Simulation summary

[DFT-PBEsol] Cs2Rb2HgBi2 in R-3m, (11-20) surface, 6.4 Å film: theoretical band gap = 0.53 eV
[DFT-HSE06] Fe4Ge2Hf in P42/mnm, no. 136, (100)-oriented surface, 3.5 Å slab: theoretical band gap = 0.00 eV
[HISS] InPt5, (010) slab, approximately 12 Å thick, with Cu on the outermost Pt sites: theoretical band gap = 0.00 eV
[DFT (LDA)] S3Sc8Se3Sn2 in C2/m, no. 12: theoretical band gap = 0.00 eV
[DFT-r2SCAN] Co2Fe2Pd, (101) slab, thickness ≈ 11 Å, indices referred to the ordered cell, Ir substituted for the outermost Co: theoretical band gap = 0.00 eV
[DFT-HSE06] IO2SrY in I4mm, no. 107: theoretical band gap = 4.22 eV
[DFT-PBEsol] Ag5Ga4Zn2 in C2/m, no. 12, (110)-oriented surface, 9.0 Å slab: theoretical band gap = 0.00 eV
[DFT-HSE06] S2Sc5 in C2/c, no. 15, (001)-oriented surface, 12.4 Å slab: theoretical band gap = 0.00 eV
[N12-SX] rhombohedral polonium, (10-10)-oriented surface, 8.2 Å slab: theoretical band gap = 0.00 eV; vs observed: bulk Po (β, simple rhombohedral, R-3m): band gap 0 eV (metallic, no gap)
[DFT-HSE06] NiAs-type molybdenum mononitride: theoretical band gap = 0.00 eV; vs observed: MoN (hexagonal, ordered, P63mc): band gap 0 eV (a metal, no gap)
[DFT-PBEsol] Mn5Nb6Ru in Immm, no. 71: theoretical band gap = 0.00 eV
[HSE12s] Mo3S4Se6W2 in Cm, no. 8, two-dimensional structure, 2 monolayers: theoretical band gap = 1.61 eV
[HSE06+D3(BJ)] selenium (Se), (001) slab, film thickness ~11 Å: theoretical band gap = 0.00 eV
[DFT-r2SCAN] Ag3PS2Te2 in Pc, no. 7: theoretical band gap = 1.04 eV
[DFT-PBEsol] Hf4N4NbTa3 in I4mm, no. 107: theoretical band gap = 0.00 eV
[HSEsol] B2HfNi2 in I4/mmm, no. 139, (100)-oriented surface, 5.1 Å slab: theoretical band gap = 0.00 eV
[BEEF-vdW] LuAu4 in I4/m: theoretical band gap = 0.00 eV
[DFT-HSE06] Ag2Se3Sn in Fdd2, no. 43, (010)-oriented surface, 19.2 Å slab: theoretical band gap = 1.02 eV; vs observed: bulk Ag2Se3Sn (phase not stated): band gap 0.81 eV (293 K, photoelectric gap, photoconductivity)
[HISS] SbScSe in P4/nmm, no. 129, (110)-oriented surface, 10.7 Å slab: theoretical band gap = 0.00 eV
[DFT-PBEsol] Ag2Mg4Sr in P42/mnm, no. 136, (001)-oriented surface, 4.6 Å slab: theoretical band gap = 0.00 eV
[DFT-HSE06] thenardite-type cadmium orthosilicate: theoretical band gap = 3.22 eV
[DFT-HSE06] ordered Mg0.75Zn0.25O in Imm2, no. 44, (100)-oriented surface, 7.0 Å slab: theoretical band gap = 3.84 eV
[r²SCAN+rVV10] Co2NiAl3 in P4/mmm: theoretical band gap = 0.00 eV
[PBEsol+DMFT] Ru4FeIr4 in I4/mmm, (100) surface, 8.0 Å film: theoretical band gap = 0.00 eV
[HSEsol] Al5Co3Ru2 in P4/mmm, no. 123: theoretical band gap = 0.00 eV
[r²SCAN+SOC] BiC2Y4Zn in P-6m2, no. 187: theoretical band gap = 0.00 eV
[PBEsol+DMFT] B4Co6MnNi in Amm2, no. 38: theoretical band gap = 0.00 eV
[vdW-DF3-opt1] Au6Mg2Pd in C2/m, no. 12, (010)-oriented surface, 5.9 Å slab: theoretical band gap = 0.00 eV
[DFT-r2SCAN] AsCa2CdPZn in Pm, no. 6: theoretical band gap = 0.98 eV
[DFT-HSE06] FeBi2F8 in C2/m, (110) surface, 11.5 Å film: theoretical band gap = 3.33 eV
[DFT-HSE06] NbNi2Sn in Fm-3m, no. 225, (110)-oriented surface, 6.5 Å slab: theoretical band gap = 0.00 eV; vs observed: bulk NbNi2Sn (Heusler, Fm-3m): band gap 0 eV (a metal, no gap)
[DFT (LDA)] MgPbSSe in C2/m, no. 12: theoretical band gap = 0.92 eV